Calculated properties

With LDA, we obtain for AgHg2AlS4 (space group I-42m) a TD-DFT optical penetration depth δp at λ = 30.4 nm of 24.9 nm, a TD-DFT optical penetration depth δp at λ = 58.4 nm of 16.5 nm, a reflectivity at 30.4 nm (TDDFT) of 0.37 %, a reflectivity at 58.4 nm (TDDFT) of 4.2 % and an absorption length ratio L_abs(30.4 nm)/L_abs(58.4 nm) of 1.5.
With r2SCAN+rVV10, we obtain for chalcopyrite ZnGeAs₂ a formation energy from the elements of -0.2 eV per atom. Experimentally, it has a formation enthalpy of -73.2 kJ/mol.
With r2SCAN, we obtain for BaTiGe3O9 (space group P-6c2) a hydrostatic piezoelectric strain constant of 0.0 pC/N, a highest piezoelectric charge constant in shear of 2.1 pC/N and a k²_max (thickness-shear mode) of 0.2 %.
Calculations on Sr₂CdN₂ (space group I4/mmm) (temperature: 300, bands: hse06, carriers: holes, doping: 19) with strained cells' stresses (r2SCAN+rVV10) yield an AMSET input longitudinal modulus of 123 GPa.
With r2SCAN with independent particles and HSE06's gap, where absorption reaches 1 per μm, we obtain for NaAgTa2O6 (space group R3) (gap: HSE06, wavelength: 1310, thickness: 500) (remark: by direct transitions alone, 0.11 eV above the indirect gap) an E(α = 1 μm⁻¹) of 3.78 eV.
With PBEsol, we obtain for MgNiGe (space group P4/nmm) an intrinsic (phonon-limited) resistivity along the easy transport direction at room temperature of 14.72 μΩ-cm, a ρ_max/ρ_min over crystal directions of 1.15, an electron-phonon resistivity at 77 K in the Ziman approximation of 2.70 μΩ-cm, a temperature coefficient of the phonon-limited resistivity at room temperature of 0.36 % per K, a Drude scattering time τ at room temperature of 9.4 fs and a DFT-PBEsol intraband plasma frequency of 5.81 eV.
Calculations on TlSiP (space group P3̄m1) with optB86b-vdW yield a formation energy from the elements of -0.1 eV per atom.
Calculations on NiCuBe2 (space group Fm-3m) with r2SCAN yield a formation energy from the elements of -0.3 eV per atom.
With r2SCAN, we obtain for V₅Ni₃P₄ (space group Pm) a ρ of 6.50 g/cc, a formation energy with respect to competing phases of 22 meV/atom, a cohesive energy of 5.05 eV per atom and a N(EF) of 0.63 per eV per atom.
Calculations on Li₂TiO₃ (space group Imm2) with r2SCAN yield a clamped-ion dielectric permittivity ε(∞) of 4.58, a lowest optical phonon frequency at Γ of 144 1/cm and a top of the phonon spectrum at Γ with the LO–TO correction applied of 849 1/cm.
Calculations on YNiAsO (space group P4/nmm) with anisotropic Eliashberg theory in r2SCAN yield a Tc within anisotropic Migdal-Eliashberg theory at the r2SCAN level of 2.2 K.
With PBEsol, we obtain for ThAuGe (space group P3m1) an intrinsic resistivity at 300 K of 72 μΩ-cm.
With r2SCAN, Reuss's bound at 300 K, we obtain for zinc-blende GeSi (space group F4̄3m) a Reuss bulk modulus KR at room temperature (r2SCAN) of 82 GPa.
With r2SCAN, from the optical spectrum, we obtain for MgHgIn (space group I4mm) a Drude plasma energy ħω_p of 8.19 eV.
With a model fitted to full electron-phonon transport (PBEsol, on bands fitted to HSE06's), we obtain for 2H-WSeS (carriers: holes) an optimal orientation-averaged p-type S²σ from a model fitted to full e-ph matrix elements of 34 μW/(cm K²).
With r2SCAN, we obtain for Li2CdGeS4 (space group Pmn21) a theoretical smallest direct gap of 2.83 eV. Measurements on it find a band gap of 3.1 eV.